Computed values

HgZnF4(100) surface (space group Cmmm), 3.5 Å film by PBEsol+D3(BJ) => ionization energy 6.64 eV
Sb3AsSe3 (space group R3m), neutral Se antisite on the Sb site, 28-atom cell by GGA-PBEsol => average outward relaxation of the first-neighbor shell around the defect 0.088 Å, largest displacement magnitude among host-lattice atoms 0.250 Å
Ge2SiC (space group P-4m2), neutral Ge-on-Si antisite, 32-atom cell by r²SCAN => mean density of states in a window of roughly ±0.4 eV centred on E_F 0.057 states/eV per atom
IrNiSi (space group P-62m) by r²SCAN => average volume per atom 12.2 A^3/atom
Cd2ZnSeTe2(11-20) surface (space group P3m1), 4.4 Å film by GGA-PBEsol => EA 3.48 eV
W3Ag2(010) surface (space group Fmmm), 8.9 Å film by EAM (force field) => specific surface energy 1.77 J m⁻²
WMo3N2 (space group Imm2), (100) surface, 4.2 Å film by RPBE (remark: doubtful) => mean density of states in a window of roughly ±0.2 eV centred on E_F 0.915 states/eV per atom
SnBiSbTe4 (space group R3m), nanosheet, 1 layer by r2SCAN+rVV10 (remark: doubtful) => ionization energy 5.14 eV
HfZrN2 (space group P4/mmm), W at the Zr position, under -0.8% of biaxial strain in the (001) plane, 1 in 8 by GGA-PBEsol => lattice constant a 3.173 Å, lattice parameter c 4.513 Å, average distance from the impurity site to the 6 nearest atoms 2.233 Å, ΔV_atom/V_atom -0.599 %
Rb3PtO2 (space group P42/mnm) by GGA-PBE => lattice constant a 6.501 Å, lattice parameter c 7.508 Å, mass per unit volume 5.061 g cm⁻³, average nearest-neighbour interatomic distance 2.411 Å, smallest interatomic separation 1.945 Å
tungsten telluride (space group Pmn21) by rev-vdW-DF2 => E_form -0.08 eV/atom [measured: formation enthalpy = -38 kJ/mol (single crystal, 298.15 K, fluorine combustion calorimetry)]
Ga2AlAs2Sb(11-20) surface (space group P3m1), 8.2 Å film by LDA (remark: doubtful: it includes the strain energy of another functional's geometry) => specific surface energy 0.71 J m⁻²